Formula	Case	Theory	Remark	Result
bare GaN(101̄0) surface	surface Ga atom (bonded to 3 N, and to Cl of the adsorbate; level with the adsorbate-free surface's top heavy atom) beside intact adsorbed AlMe2Cl, coverage 1.01 per nm²	r2SCAN ΔSCF on r2SCAN+rVV10 geometries	its lab check passed, but had no case like this; at best metastable, as a reacted form is lower	gallium 2p3/2 core-electron binding energy shift (ΔCEBE) from the same level in the substrate 0.84 eV; initial-state part of BE(Ga 2p3/2) − BE(substrate Ga 2p3/2) 0.66 eV; core-hole screening contribution to the Ga 2p3/2 BE shift relative to the substrate signal 0.18 eV
α-cristobalite SiO₂(101) with 4.9 Q³ silanols/nm²	Ga atom (in a molecule with no bond to the surface; bonded to C) of intact adsorbed GaMe, coverage 0.61 per nm²	r2SCAN ΔSCF on r2SCAN+rVV10 geometries	not checked against measurements; at best metastable, as a reacted form is lower	core-level Ga 2p3/2 binding-energy shift (relative to Ga bonded to C in gaseous GaMe) -1.62 eV; initial-state part of the Ga 2p3/2 shift (relative to Ga bonded to C in gaseous GaMe) -0.42 eV; final-state (screening) part of the Ga 2p3/2 shift (relative to Ga bonded to C in gaseous GaMe) -1.20 eV
fluorinated β-Ga₂O₃(010), 2.9/nm² terminal F and 8.7/nm² bridging F	surface Ga atom (bonded to 3 F and 3 O; 1.5 Å below the adsorbate-free surface's top heavy atom) beside reacted HfCl4 (split into Cl3Hf (on F and Ga) and Cl (on Ga)), coverage 0.73 per nm²	r2SCAN ΔSCF on r2SCAN+rVV10 geometries	its lab check passed, but had no case like this; the surface is metastable, as it has a lower form; other products may be lower	gallium 2p3/2 core-electron binding energy shift (ΔCEBE) from the same level in the substrate -0.21 eV; initial-state part of BE(Ga 2p3/2) − BE(substrate Ga 2p3/2) -0.73 eV; core-hole screening contribution to the Ga 2p3/2 BE shift relative to the substrate signal 0.52 eV
bare GaAs(110) surface	Ga atom (bonded to 3 C, and to As of the surface) of intact adsorbed GaEt3, coverage 0.74 per nm²	PBEsol ΔSCF on r2SCAN+rVV10 geometries	not checked against measurements; at best metastable, as a reacted form is lower	gallium 2p3/2 core-level binding-energy shift relative to gas-phase TEG Ga bonded to 3 C -1.91 eV